Task: estimate the DFT-PBEsol result for tetragonal Ba2Zn3As2O2 [I4/mmm].
Answer: enthalpy of formation -1.32 eV per atom

Q: What does r2SCAN+D3(BJ)-ATM give for trigonal NbMo3S6Se2 [P3m1] (remark: doubtful: it includes the strain energy of another functional's geometry)?
A: The enthalpy of formation is -1.02 eV per atom.

Q: What does DFT (r2SCAN) give for tetragonal ordered Si0.5Ge0.5 [I-4m2]?
A: The enthalpy of formation is 0.45 eV per atom.

Q: What does DFT-PBE give for orthorhombic SrPbRu2O6 (strontium lead ruthenium oxide) [Amm2] (remark: doubtful: it includes the strain energy of another functional's geometry)?
A: The enthalpy of formation is -1.42 eV per atom.

Q: What does r2SCAN+D3(BJ) give for trigonal ordered Ga0.75Al0.25Te0.125Se0.875 [P3m1]?
A: The enthalpy of formation is -0.67 eV per atom.

Q: What does DFT-PBE give for tetragonal LaCoAgSi2 (lanthanum cobalt silver silicide) [I-4m2] (remark: doubtful: it includes the strain energy of another functional's geometry)?
A: The enthalpy of formation is -0.42 eV per atom.

Task: estimate the DFT-PBEsol result for monoclinic FeTi2Te3Se [Cm].
Answer: enthalpy of formation -0.64 eV per atom

Q: What does DFT (r2SCAN) give for monoclinic ordered HgS0.75Se0.25 [Pm] (remark: doubtful)?
A: The enthalpy of formation is -0.20 eV per atom.

Task: estimate the PET-OMat-S (machine-learned potential) result for Cd3Mg3P4 [P-42m].
Answer: enthalpy of formation -0.18 eV per atom

Q: What does DFT-PBEsol give for rhombohedral Sb2MnFeO6 [R3]?
A: The enthalpy of formation is -1.39 eV per atom.

Task: estimate the DFT (LDA) result for monoclinic CoPtNi2Si4 (cobalt platinum nickel silicide) [Pm] (remark: doubtful: it includes the strain energy of another functional's geometry).
Answer: enthalpy of formation -0.66 eV per atom

Task: estimate the DFT-PBEsol result for hexagonal Sn3As4 (tin arsenide) [P63/m].
Answer: enthalpy of formation 0.18 eV per atom